Computed values

With transition-state theory on optB88-vdW//r²SCAN+rVV10, we obtain for the reaction [C5H7N2]* + Ru(tmm)(CO)3 → [C5H7N2]Ru(tmm)(CO)2* + CO (Ru(tmm)(CO)3 = tricarbonyl(trimethylenemethane)ruthenium) at a full inhibitor layer of 1,3-dimethylimidazol-2-ylidene (bound by IMe → C5H7N2* + ½ H2; 3.4 per nm²), less one molecule per cell, on TiN(100) (clean surface) (1.78 nm² cell, gas at 10 Pa) (remark: not checked against measurements; from a constrained structure, not a true saddle; the final products' energy is unknown; with estimated vibrations) a log10 of the net turnover frequency in s⁻¹ at 150 °C, neglecting competing reactions of -36.7, a log10 of the net turnover frequency in s⁻¹ at 250 °C, neglecting competing reactions of -30.2 and a log10 of the net turnover frequency in s⁻¹ at 350 °C, neglecting competing reactions of -25.7. Calculations on the reaction Ru(EtCp)(NC4H4) → Ru(EtCp)* + NC4H4* (Ru(EtCp)(NC4H4) = (ethylcyclopentadienyl)(pyrrolyl)ruthenium) at a full inhibitor layer of aniline (bound by aniline → C6H6N* + ½ H2; 5.4 per nm²), less one molecule per cell, on bare (111) face of copper (1.48 nm² cell, gas at 10 Pa) with transition-state theory on r²SCAN+rVV10 (remark: not checked against measurements; a higher saddle may lie on the way; a surface atom is drawn up, over an unknown barrier; from a constrained structure, not a true saddle; the product can fall back, so it assumes a further step that takes 1 s; with estimated vibrations) yield a log10 of the net turnover frequency in s⁻¹ at 150 °C, neglecting competing reactions of -28.1, a log10 of the net turnover frequency in s⁻¹ at 250 °C, neglecting competing reactions of -24.2 and a log10 of the net turnover frequency in s⁻¹ at 350 °C, neglecting competing reactions of -22.3. With transition-state theory on HSE06-D3(BJ)//r²SCAN+rVV10, we obtain for the reaction RuCp2 → C10H9Ru* + H* (by C-H scission, and then H2O leaves to the gas, taking the surface's OH with it; RuCp2 = bis(cyclopentadienyl)ruthenium) on native oxide of molybdenum, modeled as amorphous MoO3 with 4.1 OH per nm² (1.46 nm² cell, gas at 10 Pa) (remark: r2SCAN+rVV10 missed its lab check on sticking probabilities; a lower path may exist; a spin crossing wasn't calculated; a structure isn't fully relaxed; an electron probably moves on adsorption; an upper limit; from a constrained structure, not a true saddle; its electronic state is in doubt; one patch of a glass that a learned potential made; the adsorbed molecule is an ion; the path was followed in a higher electronic state; with estimated vibrations) a log10 of the net turnover frequency in s⁻¹ at 150 °C, neglecting competing reactions of -10.6, a log10 of the net turnover frequency in s⁻¹ at 250 °C, neglecting competing reactions of -6.5, a log10 of the net turnover frequency in s⁻¹ at 350 °C, neglecting competing reactions of -5.0 and a log10 of the net turnover frequency in s⁻¹ at 450 °C, neglecting competing reactions of -4.2. Calculations on the reaction C4H7O* → C3H7* + CO* at a full inhibitor layer of butanal (bound by butanal → C4H7O* + ½ H2; 6.1 per nm²) on bare (0001) face of cobalt (1.47 nm² cell) with transition-state theory on rev-vdW-DF2//r²SCAN+rVV10 (remark: r2SCAN+rVV10 missed its lab check on layers' densities and losses; the product can fall back, so it assumes a further step that takes 1 s; the products may lie far above their lowest places; with estimated vibrations) yield a log10 of the net turnover frequency in s⁻¹ at 150 °C, neglecting competing reactions of -3.4, a log10 of the net turnover frequency in s⁻¹ at 250 °C, neglecting competing reactions of -2.7, a log10 of the net turnover frequency in s⁻¹ at 350 °C, neglecting competing reactions of -2.3 and a log10 of the net turnover frequency in s⁻¹ at 450 °C, neglecting competing reactions of -2.0. With transition-state theory on optB88-vdW//r²SCAN+rVV10, we obtain for the reaction [C4H9S]* + HfCp2Me2 → Me* + [C4H9S]Hf(C5H5)2Me (HfCp2Me2 = bis(cyclopentadienyl)dimethylhafnium) at a full inhibitor layer of butanethiol (bound by BuSH → C4H9S* + ½ H2; 6.1 per nm²), less one molecule per cell, on bare (110) face of tungsten (1.48 nm² cell, gas at 10 Pa) (remark: not checked against measurements; from a constrained structure, not a true saddle; the final products' energy is unknown; the reference layer relaxed to a lower form; with estimated vibrations) a log10 of the net turnover frequency in s⁻¹ at 150 °C, neglecting competing reactions of -54.4, a log10 of the net turnover frequency in s⁻¹ at 250 °C, neglecting competing reactions of -44.8 and a log10 of the net turnover frequency in s⁻¹ at 350 °C, neglecting competing reactions of -38.2. Calculations on the reaction N-H* + HfCp(NMe2)3 → N-Hf(C5H5)(NMe2)2* + HNMe2 (HfCp(NMe2)3 = (cyclopentadienyl)tris(dimethylamido)hafnium) on amorphous Si3N4 with 4.3 NH2 and 4.3 NH per nm² (1.16 nm² cell, gas at 10 Pa) with transition-state theory on optB88-vdW//r²SCAN+rVV10 (remark: r2SCAN+rVV10 missed its lab check on sticking probabilities; a lower, reacted state exists; its edge-sharing tetrahedra may be unusually reactive; one patch of a glass that a learned potential made; the slab has a lower form) yield a log10 of the net turnover frequency in s⁻¹ at 150 °C, neglecting competing reactions of 3.0, a log10 of the net turnover frequency in s⁻¹ at 250 °C, neglecting competing reactions of 1.6, a log10 of the net turnover frequency in s⁻¹ at 350 °C, neglecting competing reactions of 0.7 and a log10 of the net turnover frequency in s⁻¹ at 450 °C, neglecting competing reactions of 0.1. With transition-state theory on optB88-vdW//r²SCAN+rVV10, we obtain for the reaction Ru(chd)(CO)3 → Ru(chd)(CO)2* + CO (Ru(chd)(CO)3 = tricarbonyl(1,3-cyclohexadiene)ruthenium) on Ru(0001) surface covered by disordered RuO2 with 3.8 OH/nm² (Ru native-oxide model) (1.57 nm² cell, gas at 10 Pa) (remark: r2SCAN+rVV10 missed its lab check on sticking probabilities; a lower, reacted state exists; a structure isn't fully relaxed; its electronic state is in doubt; one patch of a glass that a learned potential made; other bonds change too; with estimated vibrations) a log10 of the net turnover frequency in s⁻¹ at 150 °C, neglecting competing reactions of -1.7, a log10 of the net turnover frequency in s⁻¹ at 250 °C, neglecting competing reactions of -1.0, a log10 of the net turnover frequency in s⁻¹ at 350 °C, neglecting competing reactions of -1.1 and a log10 of the net turnover frequency in s⁻¹ at 450 °C, neglecting competing reactions of -1.2. With transition-state theory on optB88-vdW//r²SCAN+rVV10, we obtain for the reaction C4H12NOSi* + H* → C4H13NOSi at a full inhibitor layer of bis(dimethylamino)dimethylsilane (bound by SiMe2(NMe2)2 + H* → SiC4H12N* + C2H7N; 2.8 per nm²) on (0001) surface of wurtzite CoO bearing 5.7 bridging OH groups per square nanometre, representing cobalt native oxide (1.40 nm² cell) (remark: r2SCAN+rVV10 missed its lab check on layers' densities and losses; the saddle may be that of another motion; this method nearly closes the oxide's gap) a log10 of the net turnover frequency in s⁻¹ at 150 °C, neglecting competing reactions of -4.9, a log10 of the net turnover frequency in s⁻¹ at 250 °C, neglecting competing reactions of -0.1, a log10 of the net turnover frequency in s⁻¹ at 350 °C, neglecting competing reactions of 2.8 and a log10 of the net turnover frequency in s⁻¹ at 450 °C, neglecting competing reactions of 4.5. With transition-state theory on HSE06-D3(BJ)//r²SCAN+rVV10, we obtain for the reaction O-[C4H11Si]* + MoO2Cl2 → O-MoOCl2(O[C4H11Si])* at a full inhibitor layer of butylsilane (bound by SiH3(nBu) + H* → SiC4H11* + H2; 2.7 per nm²), less one molecule per cell, on OH-terminated amorphous Al2O3 (7.2 OH nm⁻²) (1.11 nm² cell, gas at 10 Pa) (remark: not checked against measurements; an unconfirmed saddle; one patch of a glass that a learned potential made; the product can fall back, so it assumes a further step that takes 1 s; the slab has a lower form; the top may be a constrained point on the way into the layer; with estimated vibrations) a log10 of the net turnover frequency in s⁻¹ at 250 °C, neglecting competing reactions of -2.7, a log10 of the net turnover frequency in s⁻¹ at 400 °C, neglecting competing reactions of -5.3 and a log10 of the net turnover frequency in s⁻¹ at 550 °C, neglecting competing reactions of -7.0. With transition-state theory on optB88-vdW//r²SCAN+rVV10, we obtain for the reaction O-H* + GaMe3 → O-GaMe2* + CH4 (GaMe3 = trimethylgallium) at a full inhibitor layer of (dimethylamino)trimethylsilane (bound by SiMe3(NMe2) + H* → SiC3H9* + C2H7N; 2.8 per nm²), less one molecule per cell, on OH-terminated amorphous SiO2 (4.1 OH nm⁻²) (1.45 nm² cell, gas at 10 Pa) (remark: not checked against measurements; one patch of a glass that a learned potential made; the slab has a lower form; with estimated vibrations) a log10 of the net turnover frequency in s⁻¹ at 150 °C, neglecting competing reactions of -4.0, a log10 of the net turnover frequency in s⁻¹ at 250 °C, neglecting competing reactions of -3.7 and a log10 of the net turnover frequency in s⁻¹ at 350 °C, neglecting competing reactions of -3.4. With transition-state theory on rev-vdW-DF2//r²SCAN+rVV10, we obtain for the reaction [C4H9S]* + Hf(NMe2)4 → NMe2* + [C4H9S]Hf(NMe2)3 (Hf(NMe2)4 = tetrakis(dimethylamido)hafnium) at a full inhibitor layer of butanethiol (bound by BuSH → C4H9S* + ½ H2; 6.5 per nm²) on bare NiAl(110) (0.92 nm² cell, gas at 10 Pa) (remark: not checked against measurements; a by-product's leaving isn't counted; a higher saddle may lie on the way; a surface atom is drawn up, over an unknown barrier; an inhibitor lifts off the surface, over an unknown barrier; crowded by its periodic images; from a constrained structure, not a true saddle; includes a rearrangement of the surface; the products lie above the transition state; the separated products may be too high; the top may be a constrained point on the way into the layer; with estimated vibrations) a log10 of the net turnover frequency in s⁻¹ at 150 °C, neglecting competing reactions of -26.9, a log10 of the net turnover frequency in s⁻¹ at 250 °C, neglecting competing reactions of -22.0 and a log10 of the net turnover frequency in s⁻¹ at 350 °C, neglecting competing reactions of -19.5. With transition-state theory on rev-vdW-DF2//r²SCAN+rVV10, we obtain for the reaction [C6H5N]H* + Ru(EtCp)2 → [C6H5N]Ru(EtCp)* + EtCpH (Ru(EtCp)2 = bis(ethylcyclopentadienyl)ruthenium) at a full inhibitor layer of aniline (bound by aniline → C6H6N* + ½ H2; 3.3 per nm²) on bare (10-10) face of ruthenium (0.92 nm² cell, gas at 10 Pa) (remark: not checked against measurements; a spectator ligand has slipped on or left its metal; an unconfirmed saddle; crowded by its periodic images; its electronic state is in doubt; r2SCAN+rVV10's magnetism here may be an artefact; the separated products may be too high; with estimated vibrations) a log10 of the net turnover frequency in s⁻¹ at 150 °C, neglecting competing reactions of -26.9, a log10 of the net turnover frequency in s⁻¹ at 250 °C, neglecting competing reactions of -22.0 and a log10 of the net turnover frequency in s⁻¹ at 350 °C, neglecting competing reactions of -18.5. With transition-state theory on rev-vdW-DF2//r²SCAN+rVV10, we obtain for the reaction O-H* + Hf(OiPr)4 → O-Hf(OiPr)3* + iPrOH (Hf(OiPr)4 = tetraisopropoxohafnium) on OH-terminated amorphous HfO2 (6.7 OH nm⁻²) (2.39 nm² cell, gas at 10 Pa) (remark: this method missed its lab check on sticking probabilities; one patch of a glass that a learned potential made) a log10 of the net turnover frequency in s⁻¹ at 150 °C, neglecting competing reactions of 1.6, a log10 of the net turnover frequency in s⁻¹ at 250 °C, neglecting competing reactions of 3.9, a log10 of the net turnover frequency in s⁻¹ at 350 °C, neglecting competing reactions of 4.0 and a log10 of the net turnover frequency in s⁻¹ at 450 °C, neglecting competing reactions of 4.0. With transition-state theory on ωB97M-V//r²SCAN+rVV10, we obtain for the reaction Ru(tmm)(CO)3 → Ru(tmm)(CO)2* + CO (Ru(tmm)(CO)3 = tricarbonyl(trimethylenemethane)ruthenium) on GaN(0001), with OH on three in four of the top Ga atoms and H2O on the rest (1.05 nm² cell, gas at 10 Pa) (remark: r2SCAN+rVV10 missed its lab check on sticking probabilities; the polar slab has an unscreened field; the slab has a lower form) a log10 of the net turnover frequency in s⁻¹ at 150 °C, neglecting competing reactions of -13.3, a log10 of the net turnover frequency in s⁻¹ at 250 °C, neglecting competing reactions of -10.7, a log10 of the net turnover frequency in s⁻¹ at 350 °C, neglecting competing reactions of -9.0 and a log10 of the net turnover frequency in s⁻¹ at 450 °C, neglecting competing reactions of -7.7. Calculations on the reaction HfCp(NMe2)3 → Hf(C5H5)(NMe2)2* + NMe2* (HfCp(NMe2)3 = (cyclopentadienyl)tris(dimethylamido)hafnium) on distorted cubic TaN(100), bare (1.54 nm² cell, gas at 10 Pa) with transition-state theory on rev-vdW-DF2//r²SCAN+rVV10 (remark: this method missed its lab check on sticking probabilities; a structure isn't fully relaxed; includes a rearrangement of the surface; its electronic state is in doubt; the ideal slab's distortion is peculiar to this cell) yield a log10 of the net turnover frequency in s⁻¹ at 150 °C, neglecting competing reactions of 4.1, a log10 of the net turnover frequency in s⁻¹ at 250 °C, neglecting competing reactions of 4.1, a log10 of the net turnover frequency in s⁻¹ at 350 °C, neglecting competing reactions of 4.0 and a log10 of the net turnover frequency in s⁻¹ at 450 °C, neglecting competing reactions of 3.5. With transition-state theory on optB88-vdW//r²SCAN+rVV10, we obtain for the reaction C4H9S* → C4H9* + S* at a full inhibitor layer of butanethiol (bound by BuSH → C4H9S* + ½ H2; 5.9 per nm²) on bare (110) face of molybdenum (1.54 nm² cell) (remark: r2SCAN+rVV10 missed its lab check on layers' densities and losses; a structure isn't fully relaxed; the loss may only thin the layer; the product can fall back, so it assumes a further step that takes 1 s; the products may lie far above their lowest places; with estimated vibrations) a log10 of the net turnover frequency in s⁻¹ at 150 °C, neglecting competing reactions of 2.4, a log10 of the net turnover frequency in s⁻¹ at 250 °C, neglecting competing reactions of 1.9, a log10 of the net turnover frequency in s⁻¹ at 350 °C, neglecting competing reactions of 1.5 and a log10 of the net turnover frequency in s⁻¹ at 450 °C, neglecting competing reactions of 1.3. Calculations on the reaction [C4H9S]* + Hf(NMe2)4 → NMe2* + [C4H9S]Hf(NMe2)3 (Hf(NMe2)4 = tetrakis(dimethylamido)hafnium) at a full inhibitor layer of butanethiol (bound by BuSH → C4H9S* + ½ H2; 7.0 per nm²) on bare (111) face of rhodium (0.99 nm² cell, gas at 10 Pa) with transition-state theory on optB88-vdW//r²SCAN+rVV10 (remark: not checked against measurements; a surface atom is drawn up, over an unknown barrier; an inhibitor lifts off the surface, over an unknown barrier; from a constrained structure, not a true saddle; its electronic state is in doubt; r2SCAN+rVV10's magnetism here may be an artefact; the final products' energy is unknown; with estimated vibrations) yield a log10 of the net turnover frequency in s⁻¹ at 150 °C, neglecting competing reactions of -38.5, a log10 of the net turnover frequency in s⁻¹ at 250 °C, neglecting competing reactions of -32.4 and a log10 of the net turnover frequency in s⁻¹ at 350 °C, neglecting competing reactions of -28.3. With transition-state theory on optB88-vdW//r²SCAN+rVV10, we obtain for the reaction MoO2Cl2 → MoO2Cl* + Cl* at a full inhibitor layer of butanethiol (bound by BuSH + OH* → C4H9S* + H2O; 5.8 per nm²) on hydroxylated hexagonal La2O3(0001), with 10.0 OH per nm² (1.20 nm² cell, gas at 10 Pa) (remark: not checked against measurements; from a constrained structure, not a true saddle; includes a rearrangement of the surface; other bonds change too; the product can fall back, so it assumes a further step that takes 1 s; the slab has a lower form; the surface has many forms, and lower ones may exist; with estimated vibrations) a log10 of the net turnover frequency in s⁻¹ at 250 °C, neglecting competing reactions of -24.6, a log10 of the net turnover frequency in s⁻¹ at 400 °C, neglecting competing reactions of -22.4 and a log10 of the net turnover frequency in s⁻¹ at 550 °C, neglecting competing reactions of -20.9. Calculations on the reaction MoOCl4 → MoOCl4 (which only trades Cl with the surface, and is left with no bond to it) on Si(100) (2×1) reconstructed surface with every dimer atom capped by one Cl (1.18 nm² cell, gas at 10 Pa) with transition-state theory on optB88-vdW//r²SCAN+rVV10 (remark: r2SCAN+rVV10 missed its lab check on sticking probabilities; a product has no bond to the surface, and might desorb; the product can fall back, so it assumes a further step that takes 1 s; the saddle covers only part of the step) yield a log10 of the net turnover frequency in s⁻¹ at 150 °C, neglecting competing reactions of -8.8, a log10 of the net turnover frequency in s⁻¹ at 250 °C, neglecting competing reactions of -9.5, a log10 of the net turnover frequency in s⁻¹ at 350 °C, neglecting competing reactions of -10.0 and a log10 of the net turnover frequency in s⁻¹ at 450 °C, neglecting competing reactions of -10.3. With transition-state theory on optB88-vdW//r²SCAN+rVV10, we obtain for the reaction O-[C3H9Si]* + HfCl4 → O-HfCl3* + [C3H9Si]Cl at a full inhibitor layer of (dimethylamino)trimethylsilane (bound by SiMe3(NMe2) + H* → SiC3H9* + C2H7N; 2.8 per nm²) on hydroxylated wurtzite ZnO(0001), with 5.6 bridging OH per nm² (1.44 nm² cell, gas at 10 Pa) (remark: not checked against measurements; from a constrained structure, not a true saddle; the polar slab has an unscreened field; the top may be a constrained point on the way into the layer; with estimated vibrations) a log10 of the net turnover frequency in s⁻¹ at 150 °C, neglecting competing reactions of -4.7, a log10 of the net turnover frequency in s⁻¹ at 250 °C, neglecting competing reactions of -4.0 and a log10 of the net turnover frequency in s⁻¹ at 350 °C, neglecting competing reactions of -3.4.